Computed values

crystal	space group	system	theory	remark	result
a single Ni adatom on Ag(111) under 1.5% of biaxial tension	-	-	r2SCAN+rVV10	not checked against measurements	hopping diffusion barrier in the easiest direction 0.075 eV
α-cristobalite SiO2(101) with 4.9 single silanols per nm²	-	O atom (in H5O3Si2; bonded to H and O; accepting an H bond from O, donating an H bond to O) of the adsorbed product of the step O-SiH2(SiH3)* + O3 → O-SiH(SiH3)(OOOH)* (earlier: Si3H8 binds at O-H and loses SiH3 as SiH4), coverage 0.61 per nm²	r2SCAN+rVV10	the product may have lower forms	bond length O-H 0.99 Å; bond length O-O 1.41 Å; hydrogen-bond length from H to its acceptor (accepted from O) 1.95 Å; hydrogen-bond length from H to its acceptor (donated to O) 1.75 Å; height above the adsorbate-free surface's top heavy atom 1.1 Å
HfO2	Pca21	Al on Hf's site next to Ti on Hf's site, in its lowest form at each charge	DFT-HSE06	the pair may not be bound; its two charges lie on unlike sites or axes; not checked against measurements	transition level above valence band (-1/-2) 4.01 eV; pressure coefficient of the transition level's height above the valence band (-1/-2) 26 meV/GPa; pressure coefficient of the transition level's depth below the conduction band (-1/-2) -17 meV/GPa
amorphous InGaZnO4 with 6.9 OH/nm²	-	reaction O-SiCl3* + H2O → O-SiCl2(OH)* + HCl (co-reactant's ligand exchange; following O-H* + SiCl4 → O-SiCl3* + HCl; the grafted Si is bonded to one O of the surface), lateral cell area of 1.16 nm²	transition-state theory on RPBE//r2SCAN+rVV10	r2SCAN+rVV10 missed its lab check on barriers; a lower path may exist; one patch of a glass that a learned potential made	log10 of the rate constant of crossing the barrier in s⁻¹ (from the adsorbed state, 300 °C) 1.3; log10 of the rate constant of crossing the barrier in s⁻¹ (from the adsorbed state, 400 °C) 2.9
amorphous In-Zn oxide (In:Zn = 1:2)	-	O atom (neighbours Zn at 1.94 Å (which has 4 O), Zn at 1.97 Å (4 O), Zn at 2.00 Å (4 O), In at 2.24 Å (6 O)), defect-free, quenched sample 5, 1 eV broadening, energy scale calibrated to ZnO's measured peak	LAK with a full core hole on r2SCAN geometries	such values missed their lab check; a learned potential made the glass	onset of the O K-edge absorption (where the cross-section reaches 0.25 Mb) 531.96 eV; centroid of the O K-edge absorption (over 528 to 548 eV) 538.39 eV; peak energy of the O K-edge absorption (1st of 2 peaks) 534.4 eV; peak energy of the O K-edge absorption (2nd of 2 peaks) 541.0 eV
gaseous V(NtBu)H3	-	name: (tert-butylimido)trihydridovanadium	CCSD(T)//ωB97X-D3(BJ)	not checked against measurements; a large triples correction; lacks the spin-orbit correction	adiabatic ionization energy (the cation is rearranged) 7.00 eV
(111) surface of germanium with every outermost atom terminated by a single hydrogen atom	-	etch step (*Ge)SiCl3 + HCl(g) → *GeH + SiCl4(g) (HCl breaking the last Si-Ge back bond), 1.25 nm² slab model	r2SCAN+rVV10	-	change in the cell's outward dipole (at the transition state, from the surface before the step) -0.24 e Å; Hirshfeld charge of the reacting Ge atom (at the transition state) 0.06 e; Hirshfeld charge of the reacting Si atom (at the transition state) 0.31 e; Hirshfeld charge of the reacting Cl atom (at the transition state) -0.19 e; Hirshfeld charge of the reacting H atom (at the transition state) -0.03 e; change in the cell's outward dipole (after the step, with any gaseous product gone, from the surface before the step) 0.19 e Å
4H-SiC	-	vanadium at the silicon position adjacent to boron at the carbon position, ground-state configuration in each charge state	DD-r2SCAN	not checked against measurements	relaxation volume (charge 0) 6.1 Å³; slope of the formation energy with tensile biaxial strain in the (001) plane (charge 0) -242 meV/%; slope of the formation energy with tensile strain under uniaxial stress along [100] (charge 0) -96 meV/%
earliest intermediate in the cleavage of the Si-O bond joining Si(OSiH3)(OH)F to OSiH3 (a SiO2 cluster model) by aqueous HF2⁻ accompanied by NH4⁺	-	3 further explicit waters, etchant at 1 mol/L, its parts already together, associative path; at this point: adduct	ωB97M-V/SMD//B3LYP-D4	-	Si-O Wiberg bond order (bond to the leaving group) 0.67; intrinsic atomic orbital charge on the central Si 1.93 e; intrinsic atomic orbital charge on the leaving O -1.00 e
H interstitial in amorphous In-Ti-O (In:Ti = 5:1)	-	model 4 (155 atoms/cell)	DFT-r2SCAN	a learned potential made the glass; the activation energy is too high, to judge by measurements on In-Ga-Zn oxides	long-range migration barrier from the deepest site (charge +1) 1.11 eV
reaction cyclo[CCCHCHCH]* → CCHCHCHC* on Al-terminated D023-ZrAl3(110)	-	-	harmonic transition-state theory on r2SCAN+rVV10//rev-vdW-DF2	the same calculation in rev-vdW-DF2 missed its lab check on barriers	log10 of the forward rate constant in s⁻¹ (200 °C) 2.6; log10 of the forward rate constant in s⁻¹ (300 °C) 4.5; log10 of the forward rate constant in s⁻¹ (400 °C) 5.9; log10 of the backward rate constant in s⁻¹ (300 °C) 9.1
bare Mo(110)	-	band of the W-C stretch of C bonded to three Mo, O and W (one mode per cell) at the reacting site after the step W(CO)6 → W(CO)5* + CO*, 1.1 nm² cell	DFT-PBEsol	not checked against measurements; the product may have lower forms	infrared intensity (per cell, field normal to the surface) 0.1 km/mol
surface reaction of adsorbed AlH3Cl with adsorbed Cu, giving adsorbed AlH2Cl and CuH, on the mixed Al/Cu-terminated (001) face of η2-CuAl with axes ordered b < c < a	-	-	harmonic transition-state theory on optB88-vdW//rev-vdW-DF2	the same calculation in rev-vdW-DF2 missed its lab check on barriers; no saddle was found on the path	log10 of the forward rate constant in s⁻¹ (200 °C, per site at unit coverages) 7.3; log10 of the forward rate constant in s⁻¹ (300 °C, per site at unit coverages) 8.3; log10 of the forward rate constant in s⁻¹ (400 °C, per site at unit coverages) 9.0; log10 of the backward rate constant in s⁻¹ (300 °C, per site at unit coverages) 5.8
beta-Si3N4	-	titanium at the silicon position adjacent to a silicon antisite on the nitrogen site, charge +3, spin 1, on the N site with 3 Si at a mean 1.74 Å, about Cs symmetry, nucleus: Ti with 6 N at 2.47 to 2.61 Å and 3 Si at 2.71 to 2.80 Å, part of the defect and with the most spin	DFT-HSE06	transition-metal guests' couplings missed their lab check; much of the isotropic part may be the PAW potential's error; the orbital term is left out, and may be large	isotropic ⁴⁷Ti hyperfine coupling a 26.2 MHz
an adlayer of OH on Al-terminated NiAl(100)	-	1.0 nm² cell	r2SCAN+rVV10//rev-vdW-DF2	not checked against measurements	mean formation energy per adsorbate (14.1 per nm², against H2O(g) and H2(g)) -1.76 eV
α-PdCl2, (110) surface	-	top Pd atom (originally bonded to 4 Cl) carrying 1 CH3CN, A = 1.55 nm² per surface cell	r2SCAN+rVV10	a state may be metastable	Bader charge of the Pd atom 0.80 e; total Bader charge of the ligands 0.12 e; outward displacement of the Pd atom 1.10 Å; length of the Pd atom's shortest bond to the surface 2.30 Å; number of the Pd atom's remaining bonds to the surface 3